Crystal  Symmetry  Case  measured  Functional  Result
IrCo7  Fmmm, #69  -  -  vdW-DF-cx  density of states within about 0.2 eV of the Fermi level 1.504 states/eV per atom; spin polarisation near the Fermi level -30.40 %; largest spin moment on one atom 1.575 μB
HfCu  Pm-3m  -  -  PBEsol  energy of formation -0.1 eV per atom
Cs2YAsSe  P-6m2, #187  -  -  PBE  energy of formation -0.7 eV per atom
Ba2Cu3As2O2  I4/mmm, #139  -  -  PBEsol  energy of formation -1.1 eV per atom
ordered Ba0.5Ca0.5GeO3  P4/mmm, #123  -  -  rigid-ion Morse (force field)  shear modulus (Hill average) 102.8 GPa; Young's modulus (Hill average) 262.8 GPa; elastic constant C11 279.6 GPa; elastic constant C12 171.2 GPa; elastic constant C13 155.0 GPa; elastic constant C33 261.2 GPa
zinc-blende AlAs  -  -  formation enthalpy -28 kcal/mol  r²SCAN  energy of formation -0.6 eV per atom
Ta2O5  C2/m, #12  -1% isotropic strain within the (100) plane  -  PBE  longest distance from O to its first shell of neighbours 2.097 Å; strain normal to the (100) plane 0.592 %
In2B2N3P  Cm  -  -  PET-MAD-S 1.6 (machine-learned potential)  volume 12 Å³ per atom